Computed values

* Ti2CuGe (space group P4/mmm, no. 123): PET-OMat-S (machine-learned potential) volume 14.9 Å³ per atom